Simulation summary

Formula	Space group	Method	Remark	Hole effective mass (harmonic mean over directions) [m₀]
Li₂ZnGeS₂Se₂	C2	HSE06	doubtful	0.604